First-principles data

- Gd2AgC10 [Cmmm]: PBE+U lattice constant a 5.411 Å, lattice constant b 16.07 Å, lattice constant c 3.445 Å
- Sn2Ge5Si [R3m, rhombohedral]: DFT (r2SCAN) lattice constant a 4.162 Å, lattice constant c 40.73 Å, density 5.127 g/cm³, mean distance to the nearest neighbour 2.501 Å
- rutile FeF2 [P42/mnm], -0.5% uniaxial strain along [001]: DFT-PBE lattice constant a 4.735 Å, lattice constant c 3.332 Å, density 4.172 g/cm³, mean distance to the nearest neighbour 1.998 Å, shortest distance from Fe to its first shell of neighbours 1.998 Å, longest distance from Fe to its first shell of neighbours 2.144 Å; vs experimental value: unstrained FeF2 (rutile, P42/mnm): density = 4.28 g/cm³; unstrained FeF2 (tP6, P42/mnm): a = 4.7 Å
- SnGeF8 [C2/m, monoclinic]: PBE+D3(BJ) (remark: doubtful) lattice constant a 9.091 Å
- SnSi3C2Ge2 [Pm, monoclinic], at 5 GPa: DFT (r2SCAN) lattice constant a 4.860 Å, lattice constant b 3.089 Å, lattice constant c 7.983 Å, density 5.159 g/cm³, mean distance to the nearest neighbour 2.057 Å, shortest distance from C to its first shell of neighbours 1.846 Å
- HfZrSi2Se8 [Pmm2], at 7.5 GPa: DFT-PBEsol lattice constant a 3.447 Å, lattice constant b 5.005 Å, lattice constant c 13.97 Å, density 6.598 g/cm³, mean distance to the nearest neighbour 2.459 Å
- V6Co16GeSi6 [Fm-3m, cubic]: DFT-PBE lattice constant a 10.99 Å
- Ag3CuNi2Sn2 [P-4m2, tetragonal], +0.8% biaxial strain in the (001) plane: DFT-PBEsol lattice constant a 4.210 Å, lattice constant c 6.963 Å, density 9.983 g/cm³, mean distance to the nearest neighbour 2.704 Å, shortest distance from Sn to its first shell of neighbours 2.677 Å, longest distance from Sn to its first shell of neighbours 3.316 Å
- ScInO3 [R32, rhombohedral], +2% biaxial strain in the (0001) plane: DFT-PBEsol lattice constant a 5.504 Å, lattice constant c 14.14 Å, density 5.582 g/cm³, mean distance to the nearest neighbour 2.112 Å, shortest distance from In to its first shell of neighbours 2.138 Å, longest distance from In to its first shell of neighbours 2.279 Å
- ZrTiO4 [Cmmm, orthorhombic], -1.6% biaxial strain in the (100) plane: DFT-PBE lattice constant a 6.758 Å, lattice constant b 6.671 Å, lattice constant c 3.083 Å, density 4.853 g/cm³, mean distance to the nearest neighbour 1.998 Å, shortest distance from O to its first shell of neighbours 1.980 Å; vs experimental value: unstrained ZrTiO4 (orthorhombic, Pbcn): density = 5.15 g/cm³ (theoretical density from unit cell)
- Hg4Zn4S5Se3 [Cm, monoclinic], +3% uniaxial strain along [100]: DFT-PBEsol lattice constant a 15.50 Å, lattice constant b 3.994 Å, lattice constant c 14.04 Å, density 6.429 g/cm³, mean distance to the nearest neighbour 2.409 Å, shortest distance from Hg to its first shell of neighbours 2.535 Å
- WMoSe2Te2 [Cm, monoclinic]: rev-vdW-DF2 lattice constant a 28.07 Å, lattice constant b 3.417 Å, lattice constant c 5.900 Å, density 8.316 g/cm³, mean distance to the nearest neighbour 2.605 Å, β of the conventional cell 102.1 °